First-principles data

We ran r2SCAN on an O atom (bonded to 1 In, 1 Ga and 2 Zn; 2.94 Å from the defect) at an O vacancy (charge 0; the missing O was bonded to 1 In and 3 Zn; nearest metals Zn at 1.6 Å, Zn at 1.8 Å, In at 1.9 Å, Zn at 2.5 Å and Ga at 3.3 Å) in amorphous-phase InGaZnO<sub>4</sub> (remark: such values missed their lab check; a learned potential made the glass) and found that its ¹⁷O quadrupolar coupling constant C_Q is 3.20 MHz and its electric-field-gradient (EFG) asymmetry η is 0.58. We ran LAK on r2SCAN geometries on an In atom (neighbours O at 2.08, 2.14, 2.26 and 2.26 Å; H at 1.76 Å; nearest metal In at 3.26 Å; 1.76 Å from the defect) at interstitial H (charge -1; as H on metal; nearest metals In at 1.8 Å, In at 2.1 Å, Ga at 2.9 Å, In at 3.6 Å and In at 3.7 Å) in amorphous indium gallium zinc oxide with an atomic ratio of In:Ga:Zn = 10:1:1 (remark: such values missed their lab check, which had only other elements; a learned potential made the glass; usually not the lowest form at this charge) and found that its C_Q (e²qQ/h) of ¹¹⁵In is -379 MHz and its electric-field-gradient (EFG) asymmetry η is 0.64. We ran a collision-limit estimate on r2SCAN-D4//PBE0-D3(BJ) on the gas-phase reaction SnMe(NMe2)3 → SnMe(NMe2)2 + NMe2 (remark: not checked against measurements) and found that its log₁₀ of the upper-bound high-pressure-limit rate coefficient in s⁻¹ at 200 °C is -2.0, its log₁₀ of the upper-bound high-pressure-limit rate coefficient in s⁻¹ at 300 °C is 1.9 and its log₁₀ of the upper-bound high-pressure-limit rate coefficient in s⁻¹ at 400 °C is 4.7. When adsorbed MoO<sub>2</sub>Br on Mo(110) is calculated with rev-vdW-DF2 (remark: some starts fell apart, so it may be short-lived), the nearest-neighbor distance from adsorbate Mo to surface Mo is 2.47 Å, the smallest bond length between Br of the adsorbate and Mo of the surface is 2.72 Å, the smallest bond length between O of the adsorbate and Mo of the surface is 2.12 Å, the d(Mo–Br) in the adsorbate is 2.49 Å and the d(Mo–O) in the adsorbate is 2.16 Å. When Cl substituting for N in an isolated β-ZrNCl monolayer is calculated with HSE06 (remark: depends on the cell's size; the same atoms are lower as another defect; such values missed their lab check), the (+/0) defect level above the top of the valence band is 2.39 eV, the (+/0) defect level below the bottom of the conduction band is 0.50 eV and the absolute (+1/0) transition level (vacuum level = 0) is -5.04 eV. When monoclinic (P21/c) HfO2 with B on 12.5% of the cation sites and compensating vacancies on 3.12% of the O sites (stress-free, one quasi-random Hf28B4O62 cell) is calculated with HSE06 (remark: not checked against measurements), the shortest pseudocubic lattice parameter is 5.136 Å, the median of the three pseudocubic lattice parameters is 5.138 Å and the largest pseudocubic lattice parameter is 5.282 Å. When an inhibitor layer of (dimethylamino)trimethylsilane (bound by SiMe3(NMe2) → SiC5H14N* + ½ H2) on bare Co(0001) (1.47 nm² cell) is calculated with optB88-vdW//r2SCAN+rVV10 (remark: r2SCAN+rVV10 missed its lab check on layers' densities and losses), the saturation coverage, until sites run out or further molecules gain over 0.5 eV less than the first is 2.0 molecules per nm². We ran r2SCAN on Co2Si-type Ni<sub>2</sub>Ge (after r2SCAN structural relaxation, unit cell with b < a < c) and found that its a-axis ρ₀λ figure of merit in the constant-mean-free-path approximation is 11.3 ×10⁻¹⁶ Ω m², its ρλ along the b axis at constant λ is 11.9 ×10⁻¹⁶ Ω m², its ρ₀λ product along c (constant mean free path approximation) is 13.5 ×10⁻¹⁶ Ω m² and its resistivity times electron mean free path (same λ for all states, from the directional mean of the conductivity) is 12.2 ×10⁻¹⁶ Ω m². When Al on W's site in amorphous W50Si20N30 (mean over sites) is calculated with r2SCAN (remark: not checked against measurements; a learned potential made the glass), the ΔE<sub>sub</sub>, reference: bulk Al, bulk W is -0.37 eV. When the reaction [C4H12NSi]* + Ru(dmbd)(CO)3 → [C4H12NSi]Ru(dmbd)(CO)2* + CO (Ru(dmbd)(CO)3 = tricarbonyl(2,3-dimethylbutadiene)ruthenium) at a full inhibitor layer of bis(dimethylamino)dimethylsilane (bound by SiMe2(NMe2)2 + H* → SiC4H12N* + C2H7N; 0.7 per nm²) on methyl-terminated amorphous SiO<sub>2</sub> with residual OH (2.8 Si-CH<sub>3</sub> and 1.4 OH per nm²), a model of SiOCH (simulation cell cross-section 1.45 nm²) is calculated with HSE06-D3(BJ)//r2SCAN+rVV10 (remark: not checked against measurements; an unconfirmed saddle; one patch of a glass that a learned potential made; the slab may have a lower form), the transition-state energy relative to the separated reactants is 1.26 eV and the activation barrier from the adsorbed state is 1.93 eV. When a single gas-phase pair of neutral He and Zr atoms (lowest-energy state found, μ > 0 for Zr(δ+) polarity) is calculated with scalar-relativistic r2SCAN, the dipole moment at R = 0.07 Å is 0.40 D, the dipole moment at R = 0.1 Å is 0.19 D, the dipole moment at R = 0.125 Å is 0.10 D, the dipole moment at R = 0.15 Å is 0.12 D, the dipole moment at R = 0.2 Å is 0.14 D and the dipole moment at R = 0.25 Å is 0.20 D. We ran rev-vdW-DF2 with HSE06 band edges on Mg<sub>B</sub> in Al<sub>7</sub>BN<sub>8</sub> (space group Cm, no. 8) (ordered alloy, chemical potentials referenced to the elemental phases) (remark: not converged with the cell's size; not checked against measurements) and found that its formation energy with the Fermi level at midgap is -1.10 eV and its preferred defect charge q with the electron chemical potential at mid-gap is -1 e.